A (100)-oriented surface of AlCuBaSi2 (I-4m2) (6.5-Å-thick slab) was studied in PBEsol (remark: doubtful: the average over energy may be far from the value at the Fermi level itself, and can even change the other way), where its mean density of states in a window of roughly ±0.2 eV centred on E_F equals 0.421 states/eV per atom.